LaZn3Ga (I4mm) | DFT-PBEsol | magnetization M 0.0 Bohr magnetons per atom
HgSr₂ (I4/mmm, No. 139) | PBEsol with the coupling to phonons | γ 6.22 mJ/(mol K²)
Ge₃Lu (Cmcm, No. 63) | isotropic Eliashberg theory in PBEsol | superconducting critical temperature Tc from the isotropic Eliashberg equations 1.2 K
OZr₃ (R32, No. 155) | r²SCAN+rVV10 | volumetric mass density 6.75 g/cm^3 | energy above the convex hull of competing phases -13 meV atom⁻¹ | cohesive energy 6.75 eV/atom | density of states at the Fermi level 0.36 per eV per atom
AuKTe (Cmcm, No. 63) | r²SCAN+rVV10 | lowest optical phonon frequency ω_opt(Γ) -19 cm⁻¹ | maximum phonon frequency ω_max at Γ (with NAC) 199 cm⁻¹
AsB₃P₂ (R3m, No. 160) | DFT-HSE06 | calculated band-gap energy 1.8 eV
CdMg₂ (I4/mmm, No. 139) | r²SCAN, from the optical spectrum | plasma frequency of the Drude term 8.37 eV
Li4P (I41/amd) | DFT-r2SCAN | volume 20 Å3/atom
ClPZn₂ (P3m1, No. 156) | r²SCAN+rVV10 | volume 22 Å3/atom
CdRbSb (P-6m2, No. 187) | r²SCAN+rVV10 | calculated band-gap energy 0.3 eV
Cd2SiO4 (I-42m) | a calculation of effective masses (r²SCAN on HSE06's structure, without spin-orbit coupling) | direction-averaged hole mass 2.41 m₀ | DOS effective mass of electrons mde 0.35 m₀ | electron effective mass in the lightest direction 0.36 m₀ | largest principal value of the conduction-band effective mass tensor 0.36 m₀ | splitting between the lowest and next conduction bands at the conduction band minimum 5.00 eV | hole density-of-states effective mass 3.92 m₀
ClISi (P2₁/m, No. 11) | DFT-HSE06 | calculated smallest direct band-gap energy Eg,dir 2.13 eV
La₅O₁₂Sc₃ (P-1, No. 2) | r²SCAN, of the electrons alone, at long wavelengths | real part of the refractive index 2.132 | birefringence 0.060
Ti2InH2 (I4/mmm) | phonons alone in r²SCAN, at 300 K | r2SCAN electron mean free path at 300 K 4.9 nm
LuZrCN (P4/mmm) | DFT-r2SCAN | volumetric mass density 9.24 g/cm^3 | energy above the convex hull of competing phases 51 meV atom⁻¹ | cohesive energy 7.09 eV/atom | density of states at the Fermi level 0.07 per eV per atom
B₂Ti₃Y (P6/mmm, No. 191) | DFT-PBEsol (remark: the magnetic order is undecided) | maximum atomic magnetic moment μ_max 0.08 μB | saturation magnetic polarisation Js 0.06 T | absolute DOS spin polarization at EF 10 % | energy of the lowest non-ferromagnetic order relative to the ferromagnetic state 1 meV per magnetic atom
F₃GeRb (P2₁/m, No. 11) | DFT-r2SCAN | total (electronic + ionic) dielectric constant 5
O₃PbZr (Pnma, No. 62) | r²SCAN+rVV10 | formation energy from the elements -2.8 eV/atom
AgO₂Sr (P4/mmm, No. 123) | r²SCAN+rVV10, from the optical spectrum | plasma frequency of the Drude term 4.59 eV
β-GaN | an optimally tuned hybrid (PBE-based, with a spin-orbit correction) | calculated smallest vertical gap minus fundamental gap at the optimally tuned hybrid level 0.00 eV
KRu2P2 (I4/mmm) | r²SCAN+rVV10 | volumetric mass density 5.12 g/cm^3 | energy above the convex hull of competing phases -67 meV atom⁻¹ | cohesive energy 4.99 eV/atom | density of states at the Fermi level 0.43 per eV per atom
AcBr₄I₂La (Pm, No. 6) | r²SCAN+rVV10 | volume 35 Å3/atom
KAlS2 (I4/mcm) | DFT-r2SCAN | volume 23 Å3/atom
Nd₂O₉Ti₃ (C2/c, No. 15) | DFT-r2SCAN (remark: 4f levels left out) | calculated band-gap energy 2.8 eV